formula; system; method; remark; initial-state contribution to the O 1s binding energy shift from the average over O atoms in the defect-free film [eV]; initial-state oxygen 1s core-electron binding energy minus that of the same atom without the defect [eV]
amorphous form of InGaZnO4; "O atom (bonded to 1 In, 1 Ga and 2 Zn; 2.53 Å from the defect) at interstitial H (charge -1; as H on metal; nearest metals Zn at 1.7 Å, In at 1.9 Å, Zn at 2.4 Å, In at 3.1 Å and Ga at 3.5 Å)"; r²SCAN; "not checked against measurements; a learned potential made the glass; usually not the lowest form at this charge; without the cell's charged background, about 0.2 eV higher per unit of positive charge; with the core hole its sign may differ"; -0.58; -0.39